With PBEsol on HSE06 geometries, we obtain for Sn on Ga's site next to a vacancy of Ga in beta-Ga2O3 [C2/m] (charge 0, spin 1, on the Ga site with 4 O at a mean 1.84 Å and the Ga site with 4 O at a mean 1.84 Å, about C2h symmetry, nucleus: Sn with 6 O at 2.03 to 2.06 Å, part of the defect, 3.68 Å from the atom with the most spin) (remark: the isotropic part lacks core polarization) an a_iso(¹¹⁹Sn) of 14.0 MHz and an A_dip(¹¹⁹Sn) (A∥ = A_iso + 2A_dip) of -0.66 MHz. Calculations on an extra Ru atom in amorphous GeSe (charge 0, mean over cells) with DD-PBE0 on r²SCAN geometries (remark: not checked against measurements; a learned potential made the glass; a saddle is unconfirmed) yield a migration barrier over 10 Å from the lowest-energy site of 2.65 eV. Calculations on the removal of one surface atom as SiF(g) on Si(111):OH (1 ML OH on the top Si atoms) after substitution of 7.8 OH nm⁻² by F (surface area of 1.15 nm² per cell) with r²SCAN+rVV10 (remark: not checked against measurements; an upper bound) yield a lowest-energy removal cost among the sites examined, any ligands taken off the surface of 6.09 eV. With PBEsol on HSE06 geometries, we obtain for substitutional zinc on the aluminum site adjacent to substitutional sulfur on the nitrogen site in w-AlN (charge +1, spin 1/2, about Cs symmetry, nucleus: N with 3 Al at 1.91 Å and 1 Zn at 2.14 Å, with the most spin) an a_iso(¹⁴N) of 9.25 MHz, a ¹⁴N dipolar HFCC A_dip (A∥ = A_iso + 2A_dip) of 17.1 MHz, a CQ(¹⁴N) of 3.40 MHz and a local spin population from Voronoi analysis of 0.359 electrons. With r²SCAN on r²SCAN+rVV10 geometries, we obtain for a surface O atom (bonded to 2 Hf, and to Ga of the adsorbate; 0.7 Å below the adsorbate-free surface's top heavy atom) beside the adsorbed product of the step O-H* + GaEt3 → O-GaEt2* + C2H6 on monoclinic HfO2(-111) hydroxylated to 2.3 bridged and 2.3 terminal OH groups/nm² (adsorbate coverage of 0.76 per nm²) (remark: the product may have lower forms) a ground-state Bader charge of O of -1.30 e and a Bader charge on core-ionised O, counting the hole's positive charge of -0.79 e. With PBEsol ΔSCF on r²SCAN geometries, we obtain for substitutional chlorine on the oxygen site adjacent to substitutional carbon on the aluminum site in α-Al2O3 [R-3c] (charge 0, atom: O with 1 C at 1.39 Å and 2 Al at 1.88 to 2.15 Å, 1.4 Å from the defect) (remark: such values missed their lab check) an EB(O 1s) − EB(O 1s, perfect crystal) of 1.32 eV. Calculations on cleavage through a sheet of Pt on Co sites in the (0001) plane of hexagonal Co [P6_3/mmc] (4.78 Pt atoms/nm² (1 per 4 primitive surface cells), charge-neutral supercell, cleaved between atomic layers 1.98 Å apart) with DFT-PBEsol yield a largest magnetic moment on any atom after rigid separation by 2.2 Å of 1.76 μ_B and a largest magnetic moment on any atom after complete rigid separation of 1.76 μ_B. With DD-r²SCAN, we obtain for interstitial Ga in zinc-blende GaP [F-43m] (net spin 1 μB at charge +2 and 0 μB at charge +1, in a metastable form at charge +1) (remark: such values missed their lab check) a vertical emission energy for radiative electron capture at charge state +2 of 1.59 eV, a vertical defect-to-conduction-band transition energy, initial charge +1 of 1.81 eV, a vertical luminescence energy for valence-band hole capture, initial defect charge +1 of 0.54 eV and a vertical valence-band-to-defect transition energy, initial charge +2 of 0.76 eV.